First-principles data

gas-phase reaction cyclo[C(C(CH2)(CH3))CHCHC(CH3)CHCH] → cyclo[C(C(CH2)2)CHCHC(CH3)CHCH] + H
functional: a collision-limit estimate on ωB97M-V//PBE0-D3(BJ) with Lindemann falloff
remark: not checked against measurements
log10 of an upper bound on the rate constant in s⁻¹ at 300 °C, in 100 Pa of N2: -17.0

the gas-phase reaction Al(N(CH3)2)(CH3)2 → Al(N(CH3)2)(CH3) + CH3
functional: a collision-limit estimate on CCSD(T)//PBE0-D3(BJ) with Lindemann falloff
remark: not checked against measurements
log10 of an upper bound on the rate constant in s⁻¹ at 300 °C, in 100 Pa of N2: -13.4

gas-phase reaction MoOF3 → MoF3 + O
functional: a collision-limit estimate on r2SCAN-D4//PBE0-D3(BJ) with Lindemann falloff
remark: not checked against measurements
log10 of an upper bound on the rate constant in s⁻¹ at 300 °C, in 100 Pa of N2: -38.9

gas-phase reaction SiI2(CH3)2 → SiI2CH3 + CH3
functional: a collision-limit estimate on r2SCAN-D4//PBE0-D3(BJ) with Lindemann falloff
remark: not checked against measurements
log10 of an upper bound on the rate constant in s⁻¹ at 300 °C, in 100 Pa of N2: -11.8

gas-phase reaction Ir(EtCp)(chd) → Ir(EtCp) + chd, chd: 1,3-cyclohexadiene
functional: a collision-limit estimate on PBE0-D3(BJ) with Lindemann falloff
remark: not checked against measurements; the products need a change of spin
log10 of an upper bound on the rate constant in s⁻¹ at 300 °C, in 100 Pa of N2: -20.5

gas-phase reaction CH3N(CH3)CH2CHCH2 → N(CH3)2 + CH2CHCH2
functional: a collision-limit estimate on ωB97M-V//PBE0-D3(BJ) with Lindemann falloff
remark: not checked against measurements
log10 of an upper bound on the rate constant in s⁻¹ at 300 °C, in 100 Pa of N2: -4.7

gas-phase reaction WO2Br → WO2 + Br
functional: a collision-limit estimate on ωB97M(2)//PBE0-D3(BJ) with Lindemann falloff
remark: not checked against measurements
log10 of an upper bound on the rate constant in s⁻¹ at 300 °C, in 100 Pa of N2: -23.7

gas-phase reaction Rh(EtCp)(cod) → Rh(cyclo[C(CH2)CHCHCHCH])(cod) + CH3, cod: 1,5-cyclooctadiene
functional: a collision-limit estimate on ωB97M-V//PBE0-D3(BJ) with Lindemann falloff
remark: not checked against measurements
log10 of an upper bound on the rate constant in s⁻¹ at 300 °C, in 100 Pa of N2: -11.3

gas-phase reaction AlBr3 → AlBr2 + Br
functional: a collision-limit estimate on ωB97M(2)//PBE0-D3(BJ) with Lindemann falloff
remark: not checked against measurements
log10 of an upper bound on the rate constant in s⁻¹ at 300 °C, in 100 Pa of N2: -23.3

gas-phase reaction WO2Cl2 → WO2Cl + Cl
functional: a collision-limit estimate on PBE0-D3(BJ) with Lindemann falloff
remark: not checked against measurements
log10 of an upper bound on the rate constant in s⁻¹ at 300 °C, in 100 Pa of N2: -24.1

gas-phase reaction RuOF → RuF + O
functional: a collision-limit estimate on ωB97M(2)//PBE0-D3(BJ) with Lindemann falloff
remark: not checked against measurements; a ground state's spin is unsure; spin-orbit coupling is treated only roughly
log10 of an upper bound on the rate constant in s⁻¹ at 300 °C, in 100 Pa of N2: -40.9

gas-phase reaction Al(C2H5)2Br → Al(C2H5)Br + C2H5
functional: a collision-limit estimate on ωB97M-V//PBE0-D3(BJ) with Lindemann falloff
remark: not checked against measurements
log10 of an upper bound on the rate constant in s⁻¹ at 300 °C, in 100 Pa of N2: -9.4

the gas-phase reaction NbOCl3 → NbCl3 + O
functional: a collision-limit estimate on ωB97M-V//PBE0-D3(BJ) with Lindemann falloff
remark: not checked against measurements
log10 of an upper bound on the rate constant in s⁻¹ at 300 °C, in 100 Pa of N2: -46.8

gas-phase reaction TiI3 → TiI2 + I
functional: a collision-limit estimate on PBE0-D3(BJ) with Lindemann falloff
remark: not checked against measurements
log10 of an upper bound on the rate constant in s⁻¹ at 300 °C, in 100 Pa of N2: -12.0

gas-phase reaction Co(EtCp)2 → Co(EtCp)(CH3) + cyclo[C(CH2)CHCHCHCH]
functional: transition-state theory on PBE0-D3(BJ) with Lindemann falloff
remark: the same calculation in ωB97M-V missed its lab check on main-group rates; the saddle lies below the separated products; a ground state's spin is unsure; a bond opens before this saddle, over an unknown barrier; the products need a change of spin
log10 of an upper bound on the rate constant in s⁻¹ at 300 °C, in 100 Pa of N2: -9.6

gas-phase reaction RuCp2 → RuCp + Cp
functional: a collision-limit estimate on ωB97M(2)//PBE0-D3(BJ) with Lindemann falloff
remark: not checked against measurements; far from the other functionals
log10 of an upper bound on the rate constant in s⁻¹ at 300 °C, in 100 Pa of N2: -35.0

the gas-phase reaction Rh(hfac)(CO)2 → Rh(hfac)(CO) + CO, hfac: hexafluoroacetylacetonate
functional: a collision-limit estimate on ωB97M(2)//PBE0-D3(BJ) with Lindemann falloff
remark: not checked against measurements
log10 of an upper bound on the rate constant in s⁻¹ at 300 °C, in 100 Pa of N2: -2.1

the gas-phase reaction SiF2I2 → SiF2I + I
functional: a collision-limit estimate on ωB97M-V//PBE0-D3(BJ) with Lindemann falloff
remark: not checked against measurements
log10 of an upper bound on the rate constant in s⁻¹ at 300 °C, in 100 Pa of N2: -12.1

the gas-phase reaction CH3OH → CH2OH + H
functional: a collision-limit estimate on PBE0-D3(BJ) with Lindemann falloff
remark: not checked against measurements
log10 of an upper bound on the rate constant in s⁻¹ at 300 °C, in 100 Pa of N2: -20.3

gas-phase reaction cyclo[C(CHCH2)CHCHCHCHCH] → cyclo[C(CHCH)CHCHCHCHCH] + H
functional: a collision-limit estimate on PBE0-D3(BJ) with Lindemann falloff
remark: not checked against measurements
log10 of an upper bound on the rate constant in s⁻¹ at 300 °C, in 100 Pa of N2: -24.1

gas-phase reaction Al(N(CH3)2)2Br → Al(N(CH3)2)2 + Br
functional: a collision-limit estimate on r2SCAN-D4//PBE0-D3(BJ) with Lindemann falloff
remark: not checked against measurements
log10 of an upper bound on the rate constant in s⁻¹ at 300 °C, in 100 Pa of N2: -22.2

gas-phase reaction SiCl3N(CH3)2 → SiCl3N(CH2)(CH3) + H
functional: a collision-limit estimate on CCSD(T)//PBE0-D3(BJ) with Lindemann falloff
remark: not checked against measurements
log10 of an upper bound on the rate constant in s⁻¹ at 300 °C, in 100 Pa of N2: -18.1

the gas-phase reaction Hacac → CH3C(O)CHC(CH2)OH + H, Hacac: acetylacetone (enol)
functional: a collision-limit estimate on ωB97M-V//PBE0-D3(BJ) with Lindemann falloff
remark: not checked against measurements
log10 of an upper bound on the rate constant in s⁻¹ at 300 °C, in 100 Pa of N2: -18.5

gas-phase reaction Al(CH3)BrCl → Al(CH3)Cl + Br
functional: a collision-limit estimate on CCSD(T)//PBE0-D3(BJ) with Lindemann falloff
remark: not checked against measurements
log10 of an upper bound on the rate constant in s⁻¹ at 300 °C, in 100 Pa of N2: -22.5

gas-phase reaction Zn(C2H5)(hfac) → Zn(C2H5) + hfac, hfac: hexafluoroacetylacetonate
functional: a collision-limit estimate on ωB97M(2)//PBE0-D3(BJ) with Lindemann falloff
remark: not checked against measurements
log10 of an upper bound on the rate constant in s⁻¹ at 300 °C, in 100 Pa of N2: -19.4

gas-phase reaction Al(C2H5)2(CH3O) → Al(C2H5)2 + CH3O
functional: a collision-limit estimate on PBE0-D3(BJ) with Lindemann falloff
remark: not checked against measurements
log10 of an upper bound on the rate constant in s⁻¹ at 300 °C, in 100 Pa of N2: -22.5

gas-phase reaction SiI3N(C(CH3)(NCH(CH3)2))(CH(CH3)2) → SiI2N(C(CH3)(NCH(CH3)2))(CH(CH3)2) + I
functional: a collision-limit estimate on ωB97M-V//PBE0-D3(BJ) with Lindemann falloff
remark: not checked against measurements
log10 of an upper bound on the rate constant in s⁻¹ at 300 °C, in 100 Pa of N2: -4.6

gas-phase reaction Cu(P(CH3)3)(acac) → Cu(P(CH3)3) + acac, acac: acetylacetonate
functional: a collision-limit estimate on CCSD(T)//PBE0-D3(BJ) with Lindemann falloff
remark: not checked against measurements
log10 of an upper bound on the rate constant in s⁻¹ at 300 °C, in 100 Pa of N2: -20.2

the gas-phase reaction BH2I → BHI + H
functional: a collision-limit estimate on r2SCAN-D4//PBE0-D3(BJ) with Lindemann falloff
remark: not checked against measurements
log10 of an upper bound on the rate constant in s⁻¹ at 300 °C, in 100 Pa of N2: -25.4

gas-phase reaction SiH3OCH3 → SiH2OCH3 + H
functional: a collision-limit estimate on ωB97M-V//PBE0-D3(BJ) with Lindemann falloff
remark: not checked against measurements
log10 of an upper bound on the rate constant in s⁻¹ at 300 °C, in 100 Pa of N2: -18.4

gas-phase reaction Al(CH3)F2 → Al(CH3)F + F
functional: a collision-limit estimate on r2SCAN-D4//PBE0-D3(BJ) with Lindemann falloff
remark: not checked against measurements
log10 of an upper bound on the rate constant in s⁻¹ at 300 °C, in 100 Pa of N2: -41.7

gas-phase reaction Al(CH3CH(CH2)CH3)2Cp → Al(CH3CH(CH2)CH3)Cp + CH3CH(CH2)CH3
functional: a collision-limit estimate on PBE0-D3(BJ) with Lindemann falloff
remark: not checked against measurements
log10 of an upper bound on the rate constant in s⁻¹ at 300 °C, in 100 Pa of N2: -6.1